Computed values

crystal	symmetry	functional	result
C12H32O22Yb2	P-1	r2SCAN+rVV10	C44 11.3 GPa; C55 19.8 GPa; C66 13.7 GPa; C14 1.5 GPa; C15 1.9 GPa; C16 5.5 GPa
CuPt2Ti	I4/mmm	DFT-r2SCAN	density of states at the Fermi level with spin-orbit coupling 0.44 per eV per atom; atomization energy per atom with SOC 5.51 eV atom⁻¹
AuAgBa2	Pmc21	DFT-r2SCAN	mean Bader atomic volume of barium 32.1 Å³; mean Bader atomic volume of silver 35.8 Å³; mean Bader atomic volume of gold 38.8 Å³
MnCe2O2S2	C2/m	r2SCAN shifted to the HSE06 gap	refractive index for 589 nm light polarised at an angle of 18° to the a-axis 2.33; n (λ = 589 nm, E at 29° to c) 2.35; refractive index at 589 nm for light polarized at 29° to b 2.36
RhYH3	Cmcm	DFT-r2SCAN	Drude plasma frequency 3.99 eV; √⟨v_F²⟩ 8.01 ×10⁵ m/s; bulk resistivity × electron mean free path 25.3 ×10⁻¹⁶ Ω m²; minimum plasma energy ħω_p 0.63 eV; maximum plasma frequency 6.86 eV; ρλ along the most favorable axis 8.58 ×10⁻¹⁶ Ω m²
Ta3TeI7	P63mc	r2SCAN+rVV10	DOS effective mass md* of the conduction band 1.2 m_e; NC (300 K) 3.4e+19 per cm³; splitting between the lowest and second-lowest conduction bands 0.24 eV; effective mass of a hole (m*h) 8.9 m_e; hole density-of-states effective mass 14 m_e; effective DOS Nv (T = 300 K) 1.3e+21 per cm³
Pd2Sr5	C2/c	DFT-r2SCAN	electronic DOS at the Fermi energy 0.55 per eV per atom
Ga3Rh4MgLa2	P-4m2	DFT-r2SCAN	absorptive part of the interband relative permittivity at 0.5 eV 57; absorptive part of the interband relative permittivity at 0.75 eV 51; absorptive part of the interband relative permittivity at 1 eV 35; absorptive part of the interband relative permittivity at 1.25 eV 29; absorptive part of the interband relative permittivity at 1.5 eV 25; absorptive part of the interband relative permittivity at 2 eV 21
CuSn	Cmcm	DFT-r2SCAN	optical absorption per unit volume of a small spherical particle in water between 400 and 700 nm 11 μm²/μm³; optical absorption per unit volume of a small spherical particle in water between 700 and 1350 nm 2.3 μm²/μm³
PbBa5I4	I4/m	r2SCAN+rVV10	optical absorption per unit volume of a small spherical particle in water between 400 and 700 nm 25 μm²/μm³; optical absorption per unit volume of a small spherical particle in water between 700 and 1350 nm 16 μm²/μm³
Sr3GeS4	Pmn21	r2SCAN+rVV10	effective mass of electrons 0.40 m_e
TiTeS	P3m1	r2SCAN+rVV10	V/N 23.4 A^3/atom